Computed values

Compound	Space group	Case	Functional	Density of states within about 0.4 eV of the Fermi level [states/eV per atom]	Energy relative to the unstrained cell [meV/atom]	Uniaxial stress, positive in tension [GPa]
VNiAs	#62	+2% uniaxial strain along [100]	r2SCAN	0.612	2.457	3.155